4H-silicon carbide, substitutional Ni on the C site, 4H, C(k) site, neutral charge state, defect concentration 1×10²⁰ cm⁻³, 300 K, RTA
functional: PBEsol (partly with r2SCAN force constants) + T-matrix and Boltzmann transport
remark: the same calculation in r2SCAN missed its lab check; from a small supercell, whose images affect the defect strongly
frequency below which phonons carry 50% of the heat: 2.3 THz
mean free path below which phonons carry 50% of the heat: 920 nm

clean Ru(0001) single-crystal surface, ordered monolayer of the thiol C7H8S (R-SH → RS* + ½ H2, R = benzyl), 3.17 molecules/nm², 1 per cell
functional: rev-vdW-DF2
remark: not checked against measurements
ΔE_rxn per molecule (vs uncoated surface + gas, negative if favourable): -2.64 eV
area-normalised energy of reaction between the uncoated substrate and the vapour (negative when exothermic): -8.4 eV/nm²
bare-substrate work function: 5.35 eV

gas-phase EI fragmentation pathway TaF5(CO) + e⁻ → [TaF5]⁺ + CO + 2e⁻
functional: ωB97M-V//ωB97X-D3(BJ)
remark: not checked against measurements
thermochemical threshold at 0 K: 13.74 eV

initially bare monoclinic ZrO2 (-111) surface after exchanging 5.3 O nm⁻² for 2 F apiece, removal of one surface atom as ZrF4(g), 1.33 nm² slab cell
functional: r2SCAN+rVV10
remark: not checked against measurements; an upper bound
removal energy at the easiest site found, with any ligands taken from the surface: 4.70 eV

3C-SiC (F-43m) containing 1.8×10²¹ cm⁻³ of substitutional Ge_Si (3.7% of the Si sublattice), periodic charge-neutral doping, pristine r2SCAN lattice constants, SOC not included
functional: r²SCAN
remark: the same calculation in HSE06 missed its lab check
calculated E_g(doped) − E_g(undoped), taken between host-like band edges: 0.007 eV

TiN(111) capped by 1 ML O in the next-layer N positions, with one in three O bearing H, reaction O-H* + SiMe2(NMe2)2 → O-SiMe2(NMe2)* + HNMe2 (SiMe2(NMe2)2 = bis(dimethylamino)dimethylsilane), in-plane cell area 0.93 nm²
functional: RPBE//r2SCAN+rVV10
remark: not checked against measurements
reaction energy between isolated reactants and isolated products: 0.00 eV

F-for-O substitution in amorphous In-Zn oxide with 1 In to every 3 Zn, O position with first-shell Zn at 1.99, 2.02 Å and In at 2.13, 2.30 Å in the undefected host, E_F at the CB minimum, (1/2)F2 and (1/2)O2 as energy references
functional: DD-PBE0
remark: a learned potential made the glass; not checked against measurements; one site in one model
ΔE_f (charge +1): -0.34 eV
ΔE_f (charge -1): 0.54 eV

zinc-blende gallium arsenide, substitutional Sc on the Ga site, uncharged
functional: r2SCAN + T-matrix and Boltzmann transport
remark: this method missed its lab check
critical defect concentration for a 10% drop in κ_L at 300 K: 1.1e+19 cm⁻³
critical defect concentration for a 50% drop in κ_L at 300 K: 1.9e+20 cm⁻³

amorphous InGaO_x (In/Ga = 1/1), Ga atom (bonded to 4 O at 1.81 to 1.88 Å), no defects, quench #3
functional: r²SCAN
remark: such values missed their lab check; a learned potential made the glass
quadrupole interaction constant C_Q of the ⁷¹Ga nucleus: 10.0 MHz
EFG tensor asymmetry: 0.86

a-Al2O3 slab with 7.2 surface OH per nm², reaction [C6H6N]* + MoOCl4 → Cl* + [C6H6N]MoOCl3 at a full inhibitor layer of aniline (bound by aniline + OH* → C6H6N* + H2O; 4.5 per nm²), less one molecule per cell,, in-plane cell area 1.11 nm²
functional: r2SCAN+rVV10
remark: not checked against measurements; one patch of a glass that a learned potential made; the slab has a lower form
reaction energy between isolated reactants and isolated products: -0.38 eV

AlH2(acac) adsorbate on Ir(111), acac: acetylacetonate
functional: detailed balance with unit sticking on RPBE//rev-vdW-DF2
remark: the same calculation in rev-vdW-DF2 missed its lab check on binding energies; a bond is so stretched that an adsorbate may be little more than its pieces
log10 k_des (s⁻¹) at 200 °C: -10.3
log10 k_des (s⁻¹) at 300 °C: -5.4
log10 k_des (s⁻¹) at 400 °C: -2.1

CH3I adsorbed on the Si-terminated Mo3Si(110) surface
functional: detailed balance with unit sticking on rev-vdW-DF2
remark: this method missed its lab check on binding energies
log10 k_des (s⁻¹) at 200 °C: 7.8
log10 k_des (s⁻¹) at 300 °C: 9.0
log10 k_des (s⁻¹) at 400 °C: 9.8

Sc3Ni2Si3 (Cmcm), relaxed using the r2SCAN functional, a the shortest axis and c the longest
functional: GGA-PBEsol
G/A (ballistic) across (001): 0.213 ×10¹⁵ S/m²
G/A (ballistic) across (100): 0.315 ×10¹⁵ S/m²
G/A (ballistic) across (010): 0.308 ×10¹⁵ S/m²
G/A (ballistic) across (110): 0.318 ×10¹⁵ S/m²
G/A (ballistic) across (101): 0.309 ×10¹⁵ S/m²
G/A (ballistic) across (011): 0.283 ×10¹⁵ S/m²

aluminum (Fm-3m), relaxed [111] tensile loading at a fixed hydrostatic pressure of −2 GPa, stress and strain measured from equilibrium at that pressure
functional: r²SCAN
lateral strain in the [1-10] direction at 15% elongation: -2.5 %

bare W(110), one impact of a neutral 25 eV Ar atom, incident along the normal, on a line that passes 0.87 Å from W at the top and 0.84 Å from W 2.1 Å below the top, slab at 0 K, depths below the host's highest atom, negative above it
functional: r2SCAN molecular dynamics
remark: one trajectory, not a mean
projectile depth in the 36.6 fs snapshot: -1.12 Å
projectile depth in the 45.7 fs snapshot: -1.28 Å
projectile depth in the 62.5 fs snapshot: -2.12 Å
projectile depth in the 77.8 fs snapshot: -3.10 Å
projectile depth in the 85.4 fs snapshot: -3.59 Å
projectile depth in the 100.5 fs snapshot: -4.58 Å

WSe2 (5 ML, layer sequence AbA CaC AbA CaC AbA), anion positions in capital letters, lowest atomic plane first
functional: optB86b-vdW
remark: not checked against measurements
perpendicular separation of neighbouring atomic planes across the gap between layers 1 and 2 from the bottom: 3.199 Å
perpendicular separation of neighbouring atomic planes across the gap between layers 2 and 3 from the bottom: 3.198 Å
perpendicular separation of neighbouring atomic planes across the gap between layers 3 and 4 from the bottom: 3.198 Å
perpendicular separation of neighbouring atomic planes across the gap between layers 4 and 5 from the bottom: 3.199 Å